First-principles data

| crystal | symmetry | functional | result |
|---|---|---|---|
| CsRb2MgCl5 | Immm | PET-OMat-S (machine-learned potential) | Hill-averaged shear modulus GH 8.45 GPa; modulus of elasticity (Hill average) 21.78 GPa; Poisson's ratio from the Hill-averaged bulk and shear moduli 0.289; isotropic aggregate VP 3.179 km s⁻¹; polycrystalline transverse sound velocity 1.730 km s⁻¹; elastic-constant Debye temperature TD 179.1 K |
| MgHg2Se2Te | Cmc21 | PBEsol | Hill-averaged shear modulus GH 13.17 GPa; modulus of elasticity (Hill average) 36.02 GPa; Poisson's ratio from the Hill-averaged bulk and shear moduli 0.367; isotropic aggregate VP 3.080 km s⁻¹; polycrystalline transverse sound velocity 1.410 km s⁻¹; elastic-constant Debye temperature TD 152.8 K |
| KNaZn3O4 | Cm | MACE-MPA-0 (machine-learned potential) | Hill-averaged shear modulus GH 28.74 GPa; modulus of elasticity (Hill average) 76.18 GPa; Poisson's ratio from the Hill-averaged bulk and shear moduli 0.325; isotropic aggregate VP 5.142 km s⁻¹; polycrystalline transverse sound velocity 2.616 km s⁻¹; elastic-constant Debye temperature TD 360.8 K |
| GaAlPSb | Pmm2 | PET-MAD-S 1.6 (machine-learned potential) | Hill-averaged shear modulus GH 35.82 GPa; modulus of elasticity (Hill average) 90.24 GPa; Poisson's ratio from the Hill-averaged bulk and shear moduli 0.260; Vickers hardness predicted by an empirical model 5.409 GPa; isotropic aggregate VP 5.109 km s⁻¹; polycrystalline transverse sound velocity 2.912 km s⁻¹ |